DFT results

- Zn<sub>3</sub>STe<sub>2</sub> in Cm, monoclinic, -3% (010) biaxial strain: DFT-PBE total energy per atom referenced to zero strain 15.89 meV per atom, ⟨σ<sub>∥</sub>⟩ (tension positive) -3.126 GPa
- Cu2PbO2 in C2/c, -2.25% biaxial strain in the (010) plane, other dimensions held: DFT-PBE total energy per atom referenced to zero strain 7.600 meV per atom, ⟨σ<sub>∥</sub>⟩ (tension positive) -3.296 GPa
- NiAs-type MoN, +1% (0001) biaxial strain: PET-OMAD-S (machine-learned potential) total energy per atom referenced to zero strain 3.477 meV per atom, ⟨σ<sub>∥</sub>⟩ (tension positive) 5.637 GPa
- NbVZn6 in P4/mmm, -1.5% biaxial strain in the (001) plane: SevenNet-0 (machine-learned potential) total energy per atom referenced to zero strain 2.823 meV per atom, ⟨σ<sub>∥</sub>⟩ (tension positive) -2.099 GPa
- PbBr2 in Pnma, -1% uniaxial strain along [100]: r²SCAN+rVV10 total energy per atom referenced to zero strain 0.304 meV per atom, stress along the uniaxial loading direction (positive for tension) -0.214 GPa
- Ni<sub>8</sub>PtFe<sub>3</sub> in Pmmm, orthorhombic, +1.5% (100) biaxial strain: EAM (force field) total energy per atom referenced to zero strain 2.040 meV per atom, ⟨σ<sub>∥</sub>⟩ (tension positive) 1.832 GPa
- zinc-blende SnC, -0.8% [110] uniaxial strain: PET-MAD-S 1.6 (machine-learned potential) total energy per atom referenced to zero strain 0.738 meV per atom, stress along the uniaxial loading direction (positive for tension) -1.815 GPa
- cubic Y<sub>2</sub>O<sub>3</sub> in Ia-3, cubic, -3% (001) biaxial strain: DFT-PBEsol total energy per atom referenced to zero strain 19.24 meV per atom, ⟨σ<sub>∥</sub>⟩ (tension positive) -7.075 GPa